DFT results

According to r2SCAN+rVV10, trigonal K₂BaTe₂ (P3̄m1) has a density of 3.64 g cm⁻³, an energy above the lowest-energy combination of other phases of 47 meV/atom and a cohesive energy (E_coh) of 3.34 eV atom⁻¹.